DFT results

* SiH3CH3 on EtCp-precovered (1.9 nm⁻²) Co/Si-terminated CoSi(100), surface cell area 1.56 nm²: rev-vdW-DF2 (remark: it may split as it lands) shortest Si–Co bond length between adsorbate and surface 2.30 Å, d_min(Si_ads-Si_surf) 2.74 Å, shortest H–Co bond length between adsorbate and surface 1.50 Å, intramolecular C–H bond length of the adsorbed species 1.10 Å, intramolecular C–Si bond length of the adsorbed species 1.89 Å, longest Si-H bond length in the adsorbate 1.84 Å